Calculated properties

With r²SCAN, we obtain for orthorhombic BaCaGa₄O₈ (Imm2) a density-of-states mass of conduction electrons of 0.37 m_0, a N_C (300 K) of 5.7e+18 cm⁻³, a spacing of the two lowest CBs of 3.00 eV, an effective mass (holes) of 3.0 m_0, a hole DOS mass m_dh of 5.2 m_0 and a VB effective density of states at 300 K of 3e+20 cm⁻³. Calculations on Li4NH (I41/a) with r²SCAN shifted to the HSE06 gap yield an optical absorption edge at 1 μm⁻¹ (direct transitions only) of 3.42 eV, a calculated energy difference ΔE (absorption onset minus band gap) of 0.41 eV, an optical absorption edge at 10 μm⁻¹ (direct transitions only) of 3.57 eV, a linear absorption coefficient (direct transitions, 589 nm) of 0.00 per μm and a theoretical maximum power conversion efficiency of a 0.5 μm thick solar cell from direct absorption of 1.4 %.